First-principles data

Crystal, Space group, Case, Functional, Remark, Result
ordered PbSe₀.₅Te₀.₅, Imma, -, DFT (r2SCAN), -, enthalpy of formation -0.6 eV per atom
HfCrNb2C4, C2/m, spins alternating (010) planes, DFT (r2SCAN), -, net magnetization 0.0 μ_B/atom
NaSbO2, C2/c, -, DFT (PBEsol), -, polycrystalline transverse sound velocity 2.190 km/s; θD from elastic constants 293.2 K
MgLa2Te4, R-3m, -, optPBE-vdW, -, lowest zone-centre optic mode frequency (negative when imaginary) 25.76 1/cm
C₂La₃Sn, I4/mmm, -, SCAN, -, density of states N(E) averaged over approximately EF ± 0.2 eV 0.296 states/eV per atom
F₃GeI, Cmc2₁, at 3 GPa, HSE06+D3, -, calculated lowest direct bandgap 3.994 eV
AlCdSSb, R3m, -, PET-OMat-S (machine-learned potential), -, VRH shear modulus G 22.10 GPa; VRH Young's modulus 57.40 GPa; stiffness matrix element C11 80.78 GPa; stiffness matrix element C12 31.74 GPa; stiffness matrix element C13 27.27 GPa; stiffness matrix element C33 93.58 GPa
Pt₂Sn₅, R3̄m, -, HISS+SOC, -, density of states N(E) averaged over approximately EF ± 0.2 eV 0.292 states/eV per atom
NiTa, Pm3̄m, -, MS2, -, density of states N(E) averaged over approximately EF ± 0.2 eV 1.312 states/eV per atom; Fermi-surface average of vF 3.417 10⁵ m/s
LaO₆Sn₂Ta, R3̄, -, SevenNet-0 (machine-learned potential), -, enthalpy of formation -2.3 eV per atom
C₄Ca₃Co, C2/m, -, DFT (r2SCAN), -, enthalpy of formation -0.2 eV per atom
MnNi5, P-62m, -, PET-OMat-S (machine-learned potential), without LO-TO splitting, highest optical phonon frequency at Γ 287 1/cm
AuC₄P₃, Ima2, -, r2SCAN+D3(BJ), -, enthalpy of formation 0.9 eV per atom
GaMnNb, P6₃/mmc, -, MACE-MPA-0 (machine-learned potential), -, lowest zone-centre optic mode frequency (negative when imaginary) -41.32 1/cm
Ag₃LaYZn, Cm, -1% biaxial strain in the (100) plane, DFT (r2SCAN), -, longest Zn–X distance (X = first-shell neighbor) 2.810 angstrom; out-of-plane strain ε⊥ for the (100) orientation 1.168 %
Ge₃Pu, Pm3̄m, -, DFT-LDA, not the ground state, density of states N(E) averaged over approximately EF ± 0.4 eV 1.429 states/eV per atom; largest atomic spin magnetic moment 4.745 μB